CuAu4Zn3 (I4/mmm)
functional: r2SCAN
quadrupole coupling size (Au): 68.3 MHz
highest NQR line (Au): 35.5 MHz

AuBNi3Y (P6/mmm)
functional: r2SCAN
quadrupole coupling size (Au): 277 MHz
highest NQR line (Au): 138 MHz
field gradient Vzz (B): -0.39 ×10²¹ V/m²
quadrupole coupling size (B): 0.380 MHz

LiHgCl3 (Cmc21)
functional: r2SCAN+rVV10
quadrupole coupling size (Hg): 261 MHz
highest NQR line (Hg): 136 MHz

Ba2AuGa3Al4 (P-4m2)
functional: r2SCAN
quadrupole coupling size (Au): 181 MHz
highest NQR line (Au): 90.7 MHz

AuGeLa (P-6m2)
functional: r2SCAN
quadrupole coupling size (Au): 532 MHz
highest NQR line (Au): 266 MHz

AuBr4Na (P21/c)
functional: r2SCAN+rVV10
quadrupole coupling size (Au): 9.93 MHz
highest NQR line (Au): 5.52 MHz

Cl5HfHg2 (P-1)
functional: r2SCAN+rVV10
quadrupole coupling size (Hf): 2804 MHz
highest NQR line (Hf): 596 MHz

Pd2IrTe4 (C2/m)
functional: r2SCAN
quadrupole coupling size (Ir): 66.9 MHz
highest NQR line (Ir): 35.5 MHz

As6IrNi (C2/m)
functional: r2SCAN
quadrupole coupling size (Ir): 62.9 MHz
highest NQR line (Ir): 34.0 MHz

Pt3Cu2Au (Fddd)
functional: r2SCAN
quadrupole coupling size (Au): 104 MHz
highest NQR line (Au): 58.8 MHz

BrIrLa2 (R-3m)
functional: r2SCAN+rVV10
quadrupole coupling size (Ir): 308 MHz
highest NQR line (Ir): 154 MHz

Al2IrSr (R3m)
functional: r2SCAN
quadrupole coupling size (Ir): 479 MHz
highest NQR line (Ir): 240 MHz

Ca8IrMg2 (C2/m)
functional: r2SCAN
quadrupole coupling size (Ir): 363 MHz
highest NQR line (Ir): 182 MHz

HgMgSSe (R3m)
functional: r2SCAN+rVV10
quadrupole coupling size (Hg): 29.1 MHz
highest NQR line (Hg): 14.5 MHz

SrIrGa (P-6m2)
functional: r2SCAN
quadrupole coupling size (Ir): 208 MHz
highest NQR line (Ir): 104 MHz

AuTiV2 (Ama2)
functional: r2SCAN
quadrupole coupling size (Au): 15.8 MHz
highest NQR line (Au): 9.11 MHz

B2ErIr3 (P6/mmm)
functional: r2SCAN
quadrupole coupling size (B): 0.325 MHz
highest NQR line (B): 0.162 MHz

AlGa2Ir2NiV3 (Amm2)
functional: r2SCAN
quadrupole coupling size (Ir): 37.9 MHz
highest NQR line (Ir): 20.2 MHz

PdAuTe4 (P2/m)
functional: r2SCAN+rVV10
quadrupole coupling size (Au): 278 MHz
highest NQR line (Au): 142 MHz

Sr3Pd2Au2Sn4 (Immm)
functional: r2SCAN
quadrupole coupling size (Au): 429 MHz
highest NQR line (Au): 219 MHz

HfNb3S6 (P6322)
functional: r2SCAN
quadrupole coupling size (S): 3.04 MHz
highest NQR line (S): 1.53 MHz

Ga4IrLa2Ni3 (P-4m2)
functional: r2SCAN
quadrupole coupling size (Ir): 226 MHz
highest NQR line (Ir): 113 MHz

Cu2Y5Zn (I4/mcm)
functional: r2SCAN
quadrupole coupling size (Zn): 2.67 MHz
highest NQR line (Zn): 0.802 MHz

CrIr3Na4S8 (R-3m)
functional: r2SCAN
quadrupole coupling size (Ir): 168 MHz
highest NQR line (Ir): 95.6 MHz

Ca2GeIr3 (R-3m)
functional: r2SCAN
quadrupole coupling size (Ir): 450 MHz
highest NQR line (Ir): 226 MHz

Sr2Ir2Ga3 (C2/m)
functional: r2SCAN
quadrupole coupling size (Ir): 543 MHz
highest NQR line (Ir): 292 MHz

HfRhSc2 (P4/mmm)
functional: r2SCAN
quadrupole coupling size (Hf): 1085 MHz
highest NQR line (Hf): 232 MHz
field gradient Vzz (Rh): 2.27 ×10²¹ V/m²
field gradient's asymmetry (Rh): 0.00

IrK2O7Pr2 (R-3c)
functional: r2SCAN
quadrupole coupling size (Ir): 107 MHz
highest NQR line (Ir): 53.5 MHz

AuPd3Sr2Zn4 (P-4m2)
functional: r2SCAN
quadrupole coupling size (Au): 286 MHz
highest NQR line (Au): 143 MHz

AuBaMg4Zn2 (R-3m)
functional: r2SCAN
quadrupole coupling size (Au): 115 MHz
highest NQR line (Au): 57.4 MHz

Ba2HgS5 (Pnma)
functional: r2SCAN+rVV10
quadrupole coupling size (Hg): 651 MHz
highest NQR line (Hg): 325 MHz

B4Ir2Rh3Sr2 (Fmmm)
functional: r2SCAN
quadrupole coupling size (Ir): 631 MHz
highest NQR line (Ir): 317 MHz